First-principles data

At the PBEsol ΔSCF on r2SCAN geometries level, a pair made of Se on the As site and Zn on the Ga site in GaAs (charge 0, atom: Se with 3 Ga at 2.52 to 2.53 Å and 1 Zn at 2.58 Å, part of the defect) (remark: such values missed their lab check, which had only other elements; one k-point can split like atoms by about 0.3 eV) shows a core-level Se 3d binding-energy shift (relative to Se on As's site at charge +1) of -0.37 eV.
At the PBEsol ΔSCF on r2SCAN geometries level, Se on P's site next to a vacancy of In in zinc-blende InP (F-43m) (charge -2, atom: Se with 3 In at 2.65 Å, part of the defect) (remark: such values missed their lab check, which had only other elements; one k-point can split like atoms by about 0.3 eV) shows a core-level Se 3d binding-energy shift (relative to Se on P's site at charge +1) of -1.09 eV.
At the r2SCAN ΔSCF level, Ti on the Zn site in ZnSe (charge +2, atom: Se with 1 Ti at 2.42 Å and 3 Zn at 2.57 to 2.58 Å, 2.4 Å from the defect) (remark: such values missed their lab check, which had only other elements) shows a core-level Se 3d binding-energy shift (relative to the perfect crystal) of 0.94 eV, an initial-state part of the Se 3d shift (relative to the perfect crystal) of 1.09 eV and a final-state (screening) part of the Se 3d shift (relative to the perfect crystal) of -0.15 eV.